1. Mo (space group Im-3m), free-standing 1.73 nm thick (100) film, 11 atomic layers, 300 K, current along [011]: RPBE on rescaled r2SCAN geometries (remark: not checked against measurements) width-normalised ballistic conductance for a chemical potential shift of -0.2 eV 17.0 G₀/nm, width-normalised ballistic conductance for a chemical potential shift of -0.1 eV 17.8 G₀/nm, width-normalised ballistic conductance for a chemical potential shift of +0.1 eV 19.4 G₀/nm, width-normalised ballistic conductance for a chemical potential shift of +0.2 eV 21.3 G₀/nm
2. In-Ga-Zn oxide (amorphous, 5:1:3 metal atomic ratio), O atom (bonded to 2 In and 2 Zn at 1.98 to 2.38 Å), pristine, quenched model 1: LAK on r2SCAN geometries (remark: such values missed their lab check; a learned potential made the glass) oxygen-17 quadrupolar coupling C_Q 5.08 MHz
3. interstitial C at the coincidence interface of RuAl(110) with Ti-terminated TiN(111), one solute atom per 1.64 nm², matched at 13:21 surface cells, rotated by 11.3°, TiN strained by 1.7% and -1.2%: DFT-PBEsol (remark: not checked against measurements; an idealized interface, with no sites tried inside the TiN) energy of the solute at its most stable segregation site minus that at an interstitial site in bulk RuAl -1.72 eV
4. magnesium- and silicon-codoped wurtzite AlN, with 16.7% and 16.7% of cation sites occupied, respectively, (0001) film, +3% epitaxial strain, one Al₃₂Mg₈Si₈N₄₈ SQS supercell: DFT-PBEsol (remark: the same calculation in r2SCAN+rVV10 missed its lab check) ion-clamped dielectric constant perpendicular to c 4.71, ε∞ (E ∥ c) 4.88
5. Zn(C₂H₅)₂ on the (111) surface of iridium: detailed balance with unit sticking on r2SCAN+rVV10//rev-vdW-DF2 (remark: the same calculation in rev-vdW-DF2 missed its lab check on binding energies; some starts fell apart, so it may be short-lived) lg(k_des/s⁻¹) at T = 200 °C -8.1, lg(k_des/s⁻¹) at T = 300 °C -3.5, lg(k_des/s⁻¹) at T = 400 °C -0.3
6. B₄C (space group Cm, #8), Cl_C center, 2a site, CN = 4 (B), d_avg = 1.56 Å: hybrid DFT (HSE06) (remark: the carriers may be the host's own; the host's gap may be too narrow) transition level ε(0/2-) measured from the VBM 3.04 eV, transition level ε(0/2-) measured down from the CBM 0.75 eV
7. CH₃C(CH₃)CH₃ on the (10-15) surface of ruthenium: rev-vdW-DF2 (remark: this method missed its lab check) ΔE_f [CH₄(g)/H₂(g) reference] 1.54 eV
8. Li₂PtGa (space group F-43m, #216): RPBE + Boltzmann transport (remark: the same calculation in r2SCAN missed its lab check) electron mean free path λ at 295 K, from the ρλ product and the phonon-limited resistivity 9.27 nm, electronic mean free path at 295 K, weighted by contribution to the current 9.91 nm
9. F_O defect in a-In-Zn-O (In/Zn = 5/1), site average: HISS (remark: a learned potential made the glass; not checked against measurements; some sites trap no further electrons; some of its traps are shallow in r2SCAN, and may ionise in a larger cell) transition level ε(+/-) measured down from the CBM -0.95 eV
10. In-Ga-Zn oxide (amorphous, 1:4:1 metal atomic ratio), Ga atom (bonded to 5 O; to 6 O without the defect; 2.27 Å from the defect) at an O vacancy (charge +2; the missing O was bonded to 1 In and 2 Ga; nearest metals Ga at 2.1 Å, Ga at 2.3 Å, Ga at 2.5 Å, In at 2.9 Å and Ga at 2.9 Å): HSE06 on r2SCAN geometries (remark: such values missed their lab check; a learned potential made the glass) ⁷¹Ga quadrupole coupling constant (C_Q) 8.1 MHz
11. wurtzite AlN with Cr on 8.33% of the cation sites, stress-free, one quasi-random Al44Cr4N48 cell: DFT-PBEsol (remark: not checked against measurements) cell parameter a 3.128 Å, c 4.972 Å
12. c-Si, migration of the Bi_Si–V_Si pair, path: the lowest for long-range travel, charge -1: DFT (r2SCAN) (remark: a change of spin could lower the barrier) migration energy barrier 1.98 eV
13. a free-standing (100) film of 5 cation layers cut from antipolar orthorhombic (Pbca) ZrO2, indexed on a 10.1 × 5.3 × 5.1 Å cell, bare: one-shot HSE06 on r2SCAN+rVV10 orbitals and geometries (remark: not checked against measurements) energy of the parent bulk crystal relative to the bulk monoclinic (P21/c) phase 54.5 meV per cation
14. 4H-SiC (space group P6₃mc, #186), (V_Si–O_C) defect complex, most favourable atomic arrangement for each defect charge: DD-r2SCAN (remark: not checked against measurements) lowest principal elastic dipole moment at charge 0 (positive sign: defect expands the lattice) -5.5 eV, P_2 (q = 0), elastic dipole tensor eigenvalue with P_1 ≤ P_2 ≤ P_3 (positive for expansion) -4.0 eV, largest principal value of the elastic dipole tensor in charge state 0 (positive for lattice expansion) 5.7 eV
15. gaseous NiMe2, name: dimethylnickel: ωB97X-D3(BJ) (remark: a ground state's spin is unsure) q_Hirshfeld(Ni) 0.40 e, net Hirshfeld charge of each methyl (CH3) ligand -0.20 e, Ni Hirshfeld spin population 1.71, Hirshfeld spin population per CH3 ligand 0.15
16. wurtzite-structure Al₀.₇₅Sc₀.₂₅N with 6.25% cation-site occupancy by silicon and 2.08% charge-compensating metal-site vacancies, σ = 0, monodomain, single SQS configuration, Al₃₂Sc₁₂Si₃N₄₈: hybrid DFT (HSE06) (remark: not checked against measurements) e33 piezoelectric coefficient 2.23 C m⁻², e31 piezoelectric coefficient -0.58 C m⁻², e15 piezoelectric coefficient -0.27 C m⁻², piezoelectric stress constant e31,f of a clamped thin film -1.68 C m⁻²
17. oxidative addition CuI(g) + SiH₂Cl₂(g) → Cu(SiH₂Cl)ClI(g): ωB97X-D3(BJ) (remark: a species has a lower, rearranged form; a species is a high-lying triplet, not what would really form) Hirshfeld charge at the Cu center of the product 0.30 e
18. Ge(OH)₂ + O⁻ channel of DEA to gaseous GeO(OH)₂: CCSD(T)//ωB97X-D3(BJ) (remark: not checked against measurements) 0 K thermochemical threshold energy 2.19 eV
19. layered hexagonal (held flat) Al0.75Sc0.25N with Ga on 16.7% of the cation sites, clamped to the wurtzite phase's (0001) plane at -1% biaxial strain, one quasi-random Al28Sc12Ga8N48 cell: r2SCAN+rVV10 effective coordination number of aluminum 3.2, mean bond length around Al 1.813 Å, effective coordination number of gallium 3.1, mean bond length around Ga 1.839 Å, effective coordination number of scandium 4.1, mean bond length around Sc 2.018 Å
20. the reaction AlCpI* → Al(Cp)* + I* on Al/Ir-terminated IrAl(110): rev-vdW-DF2 (remark: this method puts whole depositions too far uphill) reaction energy at infinite separation of the adsorbed species -0.02 eV
21. reaction Ti(NH3)CpCl2* → TiCpCl2* + NH3* on N/Ti-terminated TiN(100): optB88-vdW//rev-vdW-DF2 (remark: the same calculation in rev-vdW-DF2 missed its lab check) activation energy from the adsorbed reactant 0.05 eV
22. gaseous AlCl2(NEt2), name: dichloro(diethylamido)aluminium: binary-encounter-Bethe (BEB) theory on Hartree-Fock orbitals with an ωB97M-V threshold (remark: not checked against measurements) 70 eV total electron ionisation (EI) cross-section 21.0 Å², 100 eV total electron ionisation (EI) cross-section 20.4 Å², 200 eV total electron ionisation (EI) cross-section 16.0 Å², 500 eV total electron ionisation (EI) cross-section 9.31 Å², 1000 eV total electron ionisation (EI) cross-section 5.61 Å²
23. amorphous InGaZnO4 of low density (5.24 g/cm³), O atom (bonded to 2 In, 1 Ga and 1 Zn; 3.09 Å from the defect) at an O vacancy holding one H (charge -1; as H on metal; the missing O was bonded to 2 In and 1 Ga; nearest metals In at 1.6 Å, In at 2.0 Å, In at 2.9 Å, In at 3.5 Å and Ga at 3.5 Å): HSE06 on r2SCAN geometries (remark: such values missed their lab check; a learned potential made the glass; metals trap two of the electrons, and in HSE06 such forms are almost never as stable as charge +1) oxygen-17 quadrupolar coupling C_Q 2.00 MHz
24. low quartz (SiO₂), (Hᵢ–V_Si) defect complex, charge -2, spin 1/2, about C1 symmetry, nucleus: H with 1 O at 1.07 Å, part of the defect, 2.52 Å from the atom with the most spin: hybrid DFT (HSE06) isotropic hyperfine constant a of the ¹H nucleus 0.21 MHz, ¹H anisotropic hyperfine constant b (A∥ = a + 2b) 4.79 MHz, spin density integrated over the atom's Voronoi cell 0.002 electrons
25. gas-phase reaction AsH2(NEt2) → AsH3 + EtN=CHMe: transition-state theory on CCSD(T)//PBE0-D3(BJ) (remark: not checked against measurements) log10(k∞/s⁻¹) at 200 °C -23.4, log10(k∞/s⁻¹) at 300 °C -17.0, log10(k∞/s⁻¹) at 400 °C -12.5
26. cleavage of the Si–Si bond in the Si cluster model SiH₂(SiH₃)-SiH₃ by aqueous OH⁻, microsolvated by 3 extra waters, 1 mol/L etchant, associative route: DLPNO-CCSD(T)/CBS//B3LYP-D4 plus ωB97M-V/SMD solvation (remark: this method missed its lab check) maximum Gibbs energy rise from the reactants or any minimum to a later transition state at 25 °C 60.1 kJ mol⁻¹, log10 of the reaction rate per bond in 1/s from the Eyring equation at 25 °C with 1 M etchant 2.3
27. unimolecular decomposition AlCl(NH₂)₂⁻ → Cl + Al(NH₂)₂⁻ in vacuum: ωB97M-V//ωB97X-D3(BJ) (remark: not checked against measurements; the ion is at best metastable) energy change on dissociation at 0 K 4.11 eV
28. gas-phase reaction ZnMe(NHEt) → ZnMe + NHEt: PBE0-D3(BJ) r(Zn-N), leaving ligand, reactant geometry 1.805 Å, total Wiberg-Mayer bond index to the leaving ligand 0.50, inverse compliance constant of the breaking bond 343 N/m, QTAIM charge of the leaving ligand in the reactant -0.55 e, D_e (frozen fragment geometries) 326 kJ mol⁻¹
29. amorphous Ga-Zn oxide (Ga:Zn = 1:2), O atom (bonded to 1 Ga and 2 Zn; 3.15 Å from the defect) at an O vacancy holding one H (charge -1; as H on metal; the missing O was bonded to 1 Ga and 3 Zn; nearest metals Zn at 1.5 Å, Zn at 1.6 Å, Zn at 1.8 Å, Zn at 2.0 Å and Zn at 3.3 Å): DFT (r2SCAN) (remark: such values missed their lab check; a learned potential made the glass; metals trap two of the electrons, and in HSE06 such forms are almost never as stable as charge +1; the sign means little, as η is near 1) oxygen-17 quadrupolar coupling C_Q -4.24 MHz, quadrupolar asymmetry parameter η_Q 0.97
30. gaseous TaCl5(NCMe), NCMe: acetonitrile: PBE0-D3(BJ) μ 7.92 D, HOMO eigenvalue -8.14 eV, calculated HOMO–LUMO gap 5.09 eV, ZPVE 141.0 kJ mol⁻¹, standard entropy S° at 298 K 489 J/(mol K), harmonic wavenumber of the strongest infrared band 357 cm⁻¹
31. Sn-doped rutile TiO₂ (7 Sn replacing Ti in 8 formula units), one quasi-random cell, stress-free, space group Immm, the ideal rutile cell's axes a ≤ b: r2SCAN+rVV10 (remark: this method missed its lab check; undoped rutile TiO2 comes out much too soft) soft-mode frequency (E ∥ a) 237 cm⁻¹, soft-mode wavenumber along b 237 cm⁻¹, soft-mode frequency along the c axis 407 cm⁻¹, soft-mode share of the a-axis lattice permittivity 0.29, soft-mode fraction of the ionic dielectric constant along b 0.29, soft-mode dielectric strength normalised to the sum over all polar phonons (E ∥ c) 0.81
32. hydrogen-free silicon oxycarbide glass with 9 atomic percent carbon (simulated as Si₄₂C₁₀O₆₄), reaction Si-C + NH3 → Si-NH2 + H-C of one molecule with one Si-C bond, local environment of one typical 1.89 Å bond: 3 O and 1 C around the attacked Si, 4 Si around the leaving C, whose remaining bonds make 107°, 114° and 117° with that bond: transition-state theory on r2SCAN+rVV10 (remark: not checked against measurements; the glass is a bond-switching model; other bonds change too; may be several orders of magnitude too high; no tunnelling or back reaction) reaction rate per bond at 25 °C in equilibrium with a gas reservoir at 1 bar (log10 of the value in s⁻¹) -44.3